{"formula": "bare NiSi(010), in the setting Pnma, whose b is the shortest axis", "case": "surface Ni atom (bonded to 4 Si, and to S of the adsorbate; level with the adsorbate-free surface's top heavy atom) beside adsorbed atomic S, coverage 0.89 per nm²", "xc": "r2SCAN ΔSCF on r2SCAN+rVV10 geometries", "remark": "its lab check passed, but had no case like this; the thin slab distorts; the surface is metastable, as it has a lower form; its calibration, in a metal, may not carry over; a bond of the surface opens", "core-level Ni 2p3/2 binding energy (from the Fermi level, calibrated to one measured line) [eV]": 853.00}
{"formula": "amorphous InGaZnO4 of low density (5.24 g/cm³)", "case": "In atom (with a share of the trapped electrons; neighbours O at 2.11, 2.12, 2.15 and 2.42 Å; nearest metal Zn at 2.73 Å; 1.71 Å from the defect) at an O vacancy (charge 0; the missing O was bonded to 2 In and 2 Zn; nearest metals In at 1.7 Å, Zn at 1.9 Å, In at 2.1 Å, Zn at 2.1 Å and Ga at 3.4 Å)", "xc": "LAK ΔSCF on r2SCAN geometries", "remark": "not checked against measurements; a learned potential made the glass", "core-level In 3d binding-energy shift (relative to its element's mean in the defect-free film) [eV]": -0.72}
{"formula": "the (31-44) twin boundary in hcp Re", "xc": "PBEsol + Landauer transport", "remark": "the same calculation in r2SCAN missed its lab check", "specific resistance [fΩ m²]": 1.22, "mean electron reflection probability [%]": 60.6, "Landauer conductance per area [×10¹⁵ S/m²]": 0.4958}
{"formula": "Sr-Sn co-doped wurtzite GaN with 4.17% Sr and 4.17% Sn on the cation sites", "case": "no applied stress, one SQS realization with cell contents Ga44Sr2Sn2N48", "xc": "DFT-LDA", "remark": "not checked against measurements", "longitudinal sound speed along c at open circuit [km/s]": 7.65}
{"formula": "atomic Cl adsorbed on Si-terminated tetragonal MoSi2(112) precovered with 3.2 CH per nm²", "case": "surface cell area 1.24 nm²", "xc": "rev-vdW-DF2", "remark": "this method missed its lab check on clean surfaces", "adsorption energy (negative if bound) [eV]": -4.00, "change in adsorption energy from the clean surface (positive if weaker) [eV]": -0.22}
{"formula": "pristine Ru(0001)", "case": "NH3 adsorbed on a full inhibitor layer of bis(dimethylamino)dimethylsilane (bound by SiMe2(NMe2)2 → SiC6H17N2* + ½ H2; 1.9 per nm²), 1.57 nm² supercell", "xc": "r2SCAN+rVV10", "remark": "the reference surface relaxed to a lower form", "shortest distance from the molecule's N to the surface's Ru [Å]": 2.22, "net Bader charge of the adsorbed molecule [e]": 0.09}
{"formula": "amorphous In-Ga-Zn-O (In:Ga:Zn = 1:3:6)", "case": "Ga atom (neighbours O at 1.79, 1.81, 1.86 and 1.92 Å; nearest metal Zn at 2.86 Å; 4.04 Å from the defect) at an O vacancy (charge +1; the missing O was bonded to 1 Ga and 3 Zn; nearest metals Ga at 1.8 Å, Zn at 1.9 Å, Zn at 2.1 Å, Zn at 2.6 Å and Zn at 3.3 Å)", "xc": "r²SCAN", "remark": "a learned potential made the glass; this form is never the stable one in HSE06", "net s spin on the atom (in its PAW sphere) [electrons]": 0.001, "net p spin on the atom (in its PAW sphere) [electrons]": 0.001, "net d spin on the atom (in its PAW sphere) [electrons]": 0.001}
{"formula": "gaseous Mo(NtBu)2Cl", "case": "name: bis(tert-butylimido)chloromolybdenum", "xc": "PBE0-D3(BJ)//ωB97X-D3(BJ)", "remark": "not checked against measurements", "vertical ionization energy [eV]": 7.74, "adiabatic ionization energy [eV]": 7.23, "vertical electron affinity [eV]": 1.31, "adiabatic electron affinity [eV]": 1.48, "anion vertical detachment energy [eV]": 1.50}
{"formula": "HfPtSi", "sg": "Pnma, No. 62", "case": "crystal structure from r2SCAN, cell edges b, a, c in order of increasing length", "xc": "HSE06 + Boltzmann transport with a constant mean free path", "remark": "the same calculation in r2SCAN missed its lab check; its Fermi surface is small, so slight doping could change this greatly; the mean Hall coefficient's sign depends on the scattering that is assumed", "apparent carrier density from the size of the mean Hall coefficient at 295 K [×10²² cm⁻³]": 0.177, "Hall mobility at 295 K per nm of mean free path [cm²/(V s)]": 2.01}
{"formula": "2H-MoS2", "case": "silver incorporated on the molybdenum sublattice, under the most favourable growth conditions for the dopant, Δμ_Ag = -0.12 eV and Δμ_Mo = -2.82 eV relative to the elemental phases", "xc": "r2SCAN+rVV10 with HSE06 band edges", "remark": "not checked against measurements", "formation energy with Fermi level at valence band top (charge +1) [eV]": 4.19, "formation energy with Fermi level at valence band top (charge 0) [eV]": 4.23, "formation energy with Fermi level at valence band top (charge -1) [eV]": 4.86, "formation energy with Fermi level at valence band top (charge -2) [eV]": 5.99, "formation energy with Fermi level at valence band top (charge -3) [eV]": 7.65, "formation energy with Fermi level in mid gap [eV]": 4.12}
{"formula": "ClF3 adsorbed on bare rutile-phase SnO2(110)", "case": "molecular adsorbate, areal density 0.78 nm⁻²", "xc": "RPBE-D3//r2SCAN+rVV10", "remark": "not checked against measurements; depends on the slab's thickness; at best metastable, as a reacted form is lower in r2SCAN+rVV10", "adsorption energy (negative if bound) [eV]": -0.61}
{"formula": "antiparallel SnS2 bilayer at the midpoint of the sliding path from AbC AcB to AbC BaC", "case": "P_⊥ = 8 GPa, sites bottom → top, anions uppercase", "xc": "r2SCAN+rVV10", "remark": "not checked against measurements", "energy (enthalpy) relative to AbC AcB stacking [meV per unit cell]": 84.48, "interlayer spacing between the facing atomic planes [Å]": 2.525}
{"formula": "α-cristobalite SiO2(101) with 4.9 single silanols per nm²", "case": "reaction O-Mo(NMe2)3* + H2O → O-Mo(NMe2)2(OH)* + HNMe2 (co-reactant's ligand exchange; following O-H* + Mo(NMe2)4 → O-Mo(NMe2)3* + HNMe2; the grafted Mo is bonded to one O of the surface), 1.63 nm² cell", "xc": "RPBE//r2SCAN+rVV10", "remark": "r2SCAN+rVV10 missed its lab check on barriers; a lower path may exist; a structure isn't fully relaxed", "reverse barrier (from the adsorbed products) [eV]": 0.41, "overall barrier (largest rise from any state to a later one, desorption included) [eV]": 0.55}
{"formula": "bare α-Al2O3(0001)", "case": "surface O atom (bonded to Al, and to Si of the adsorbate; 1.0 Å above the adsorbate-free surface's top heavy atom) beside reacted SiHCl3 (split into Cl2HSi (on Al and O) and Cl (on Al)), coverage 0.73 per nm²", "xc": "HSE06 ΔSCF on r2SCAN+rVV10 geometries", "remark": "its lab check passed, but had no case like this; other products may be lower", "core-level O 1s binding energy (from the vacuum level of the adsorbate-free surface, calibrated to one measured line) [eV]": 536.74, "core-level O 1s binding-energy shift (relative to the substrate's own line) [eV]": 1.50}
{"formula": "isolated system of one neutral lanthanum atom and one neutral iridium atom", "case": "spin treatment: unrestricted, state: lowest found", "xc": "scalar-relativistic r2SCAN", "expectation value of S² (0.9 Å apart)": 0.00, "expectation value of S² (1 Å apart)": 0.00, "expectation value of S² (1.1 Å apart)": 0.00, "expectation value of S² (1.2 Å apart)": 0.00, "expectation value of S² (1.3 Å apart)": 0.00, "expectation value of S² (1.4 Å apart)": 0.00}
{"formula": "amorphous In-Ga-Zn-O (In:Ga:Zn = 2:2:1)", "case": "O atom (bonded to 3 In and 1 Ga; 2.24 Å from the defect) at interstitial H (charge +1; as a hydroxyl; nearest metals Ga at 2.4 Å, Zn at 2.6 Å, In at 2.7 Å, Ga at 2.8 Å and In at 2.9 Å)", "xc": "r²SCAN", "remark": "not checked against measurements; a learned potential made the glass; without the cell's charged background, about 0.2 eV higher per unit of positive charge; with the core hole its sign may differ", "initial-state O 1s binding-energy shift (relative to its element's mean in the defect-free film) [eV]": 0.07, "initial-state O 1s binding-energy shift (relative to the same atom without the defect) [eV]": 0.00}
{"formula": "pristine W(110)", "case": "reaction Si(OH)(OtBu)3 → Si(OH)(OtBu)2* + OtBu* (Si(OH)(OtBu)3 = tris(tert-butoxy)(hydroxy)silane), 1.13 nm² supercell", "xc": "RPBE//r2SCAN+rVV10", "remark": "r2SCAN+rVV10 missed its lab check on barriers; crowded by its periodic images", "transition-state energy (relative to the separated reactants) [eV]": 1.62}
{"formula": "Pd2In3", "sg": "P-3m1, No. 164", "xc": "TASK", "remark": "not checked against measurements", "ballistic conductance per area (across the (0001) plane) [×10¹⁵ S/m²]": 0.421, "ballistic conductance per area (across the (10-10) plane) [×10¹⁵ S/m²]": 0.538, "ballistic conductance per area (across the (11-20) plane) [×10¹⁵ S/m²]": 0.523, "ballistic conductance per area (across the (10-11) plane) [×10¹⁵ S/m²]": 0.516, "ballistic conductance per area (mean over all planes) [×10¹⁵ S/m²]": 0.505}
{"formula": "a-Ga-Zn-O (cation ratio Ga:Zn = 1:2)", "case": "O atom (bonded to 1 Ga and 3 Zn; to 1 Ga and 2 Zn without the defect; 3.07 Å from the defect) at an O vacancy (charge +2; the missing O was bonded to 2 Ga and 2 Zn; nearest metals Ga at 2.1 Å, Zn at 2.4 Å, Zn at 2.8 Å, Ga at 3.0 Å and Zn at 3.4 Å)", "xc": "r²SCAN", "remark": "such values missed their lab check; a learned potential made the glass; includes a lasting rearrangement of the glass", "quadrupole coupling C_Q of ¹⁷O [MHz]": 1.49, "field-gradient asymmetry η": 0.89}
{"formula": "bare monoclinic HfO2(001)", "case": "Cl atom (in BCl2; bonded to B, and to 2 Hf of the surface) of reacted BCl3 (split into BCl2 (on Hf and O) and Cl (on Hf)), coverage 0.95 per nm²", "xc": "r2SCAN+rVV10", "remark": "the surface is metastable, as it has a lower form; other products may be lower", "bond length Cl-B [Å]": 2.05, "shortest bond length Cl-Hf (to the surface) [Å]": 2.67, "longest bond length Cl-Hf (to the surface) [Å]": 3.08, "height above the adsorbate-free surface's top heavy atom [Å]": 1.3}
{"formula": "(100) surface of AgCl", "case": "reaction Ag(CF3COO)* → Ag vacancy + Ag(CF3COO)(g) at a top Ag atom (originally bonded to 4 Cl), 1.81 nm² surface cell", "xc": "HSE06-D3(BJ)//r2SCAN+rVV10", "remark": "not checked against measurements; the whole slab distorted, so it may not be the real surface", "desorption energy of the etch product [eV]": 2.55}
{"formula": "NbSi2", "sg": "P6222, No. 180", "case": "carbon interstitial", "xc": "r²SCAN", "relaxation volume (243-site supercell) [Å³]": 3.3, "distance from the defect atom to the nearest Si atom [Å]": 2.00, "Bader charge of the C defect atom [e]": -2.54}
{"formula": "reaction CH2FI(g) + e⁻ → CH2I⁺(g) + F⁻(g) + e⁻", "xc": "PBE0-D3(BJ)//ωB97X-D3(BJ)", "remark": "not checked against measurements", "thermochemical threshold energy at 0 K [eV]": 9.75}
{"formula": "CoPdP", "sg": "P4/nmm, No. 129", "case": "cell and coordinates from the r²SCAN meta-GGA", "xc": "r2SCAN + Boltzmann transport with a constant relaxation time", "remark": "this method missed its lab check on Hall coefficients for a constant mean free path; the mean Hall coefficient's sign depends on the scattering that is assumed", "ordinary weak-field Hall coefficient at 295 K (negative if electron-like) (field along a) [×10⁻¹⁰ m³/C]": 6.79, "ordinary weak-field Hall coefficient at 295 K (negative if electron-like) (field along c) [×10⁻¹⁰ m³/C]": -2.63, "ordinary weak-field Hall coefficient at 295 K (negative if electron-like) (averaged over directions) [×10⁻¹⁰ m³/C]": 3.65}